Al$_2$Cu$_3$Hf$_2$Ni (P3m1, trigonal), (11$\bar{2}$0) surface plane, 10.4 Å slab
functional: GAM
remark: doubtful: it includes the strain energy of another functional's geometry
surface energy: 2.23 J m⁻²

Bi$_2$OS$_2$, 2D form
functional: mBEEF
electron affinity (EA): 3.42 eV

Hf5Te4 (I4/m), Li substituting for Hf (13-fold site), 1 in 15
functional: HSE06
N(E) within ~0.4 eV of E$_F$: 0.468 states/eV per atom

RhRuSnY (F$\bar{4}$3m, cubic), (110) surface plane, 4.6 Å slab
functional: PET-MAD-S 1.6 (machine-learned potential)
surface energy: 1.32 J m⁻²

F$_6$MgMnRb$_2$ (Fm$\bar{3}$m, cubic), Au substitutional on Mg, 1/4 substitution
functional: r²SCAN
cell spin magnetic moment: 19 Bohr magnetons
largest single-site spin moment (m$_{max}$): 4.468 Bohr magnetons

filled skutterudite Ru4PrP12, neutral phosphorus-on-ruthenium antisite (PRu), 34-atom host supercell, chemical potentials taken from the elemental phases
functional: mBEEF
remark: doubtful: it includes the strain energy of another functional's geometry
formation energy: 2.19 eV

sodium tetrathioarsenate (Pmn2$_1$, orthorhombic)
functional: PET-OMAD-S (machine-learned potential)
G$_{VRH}$: 5.20 GPa
Young's modulus (Voigt–Reuss–Hill average): 14.51 GPa
max. Γ phonon freq. (computed cell): 414.9 cm-1
isotropic Poisson ratio (VRH): 0.394
speed of sound (longitudinal, polycrystalline): 3.777 km/s
speed of sound (shear waves, polycrystal): 1.577 km/s

Pt$_3$Se$_8$Ti (P$\bar{3}$m1, trigonal), neutral F interstitial, 36-atom host supercell
functional: vdW-DF3-opt2
N(E) within ~0.4 eV of E$_F$: 0.197 states/eV per atom

AgCaPt$_4$ (F$\bar{4}$3m, cubic), neutral H interstitial, 24-atom host supercell
functional: BLYP
N(E) within ~0.4 eV of E$_F$: 0.530 states/eV per atom

Hf$_2$NbO$_8$Ti (Cmmm, orthorhombic), neutral Li interstitial, 24-atom host supercell
functional: HSE06
calculated widest band gap in the vicinity of the Fermi level: 2.530 eV
calculated HOMO-LUMO gap: 0.000 eV
cell spin magnetic moment: 3 Bohr magnetons
largest single-site spin moment (m$_{max}$): 0.578 Bohr magnetons

Li$_5$O$_5$Sb (C2/m, monoclinic)
functional: AM05
remark: doubtful: it includes the strain energy of another functional's geometry
heat of formation: -1.81 eV per atom

barium nickel trioxide (P6$_3$mc, hexagonal), P substitutional on Ni, 16.7% P doping
functional: HSE06
remark: doubtful: the cell may not be fully relaxed
calculated widest band gap in the vicinity of the Fermi level: 1.429 eV
largest single-site spin moment (m$_{max}$): 0.788 Bohr magnetons